MeSH adsorbed on W(110), with half a layer of O in threefold hollows (2×1), molecular adsorbate, areal density 0.88 nm⁻²
functional: r2SCAN+rVV10
remark: at best metastable, as a reacted form is lower in r2SCAN+rVV10
min. d(S–W), adsorbate S to surface W: 2.45 Å
largest-magnitude change in S-H bond length on adsorption (signed): 0.020 Å
largest-magnitude change in C-H bond length on adsorption (signed): 0.002 Å
largest-magnitude change in S-C bond length on adsorption (signed): 0.001 Å